Calculated properties

With r2SCAN+rVV10, we obtain for Cs3ScPo3 (space group C2/m) a calculated direct gap Eg,dir with spin-orbit coupling included of 1.52 eV.
Calculations on IrKS2 (space group R-3m, no. 166) with r2SCAN meta-GGA yield a calculated direct gap Eg,dir with spin-orbit coupling included of 1.65 eV.
Calculations on Ca3Th2HfAs6 (space group C2/m) with r2SCAN+rVV10 yield a calculated direct gap Eg,dir with spin-orbit coupling included of 0.71 eV.
With r2SCAN+rVV10, we obtain for CdSrBaSbP (space group Cmc2_1, no. 36) a calculated direct gap Eg,dir with spin-orbit coupling included of 0.70 eV.
With r2SCAN+rVV10, we obtain for UPb2Rb2Se6 (space group C2/m, no. 12) a calculated direct gap Eg,dir with spin-orbit coupling included of 0.71 eV.
Calculations on Cs3SnS3 (space group C2/c) with r2SCAN+rVV10 yield a calculated direct gap Eg,dir with spin-orbit coupling included of 2.44 eV.
Calculations on C36H20N10O10Pb2 (space group P-1, no. 2) with r2SCAN+rVV10 yield a calculated direct gap Eg,dir with spin-orbit coupling included of 2.67 eV.
With r2SCAN meta-GGA, we obtain for AgTaO5Se (space group Pbcm, no. 57) a calculated direct gap Eg,dir with spin-orbit coupling included of 2.42 eV.